V2Si2O7 in P-1, start: r²SCAN
functional: spin-polarised G0W0@r²SCAN
E(lowest empty d) − E_CBM (G0W0, r2SCAN starting point): 0.00 eV

O3 Sc1 V1 in Pnma, No. 62, start: r²SCAN
functional: spin-polarised G0W0@r²SCAN
E(lowest empty d) − E_CBM (G0W0, r2SCAN starting point): 0.00 eV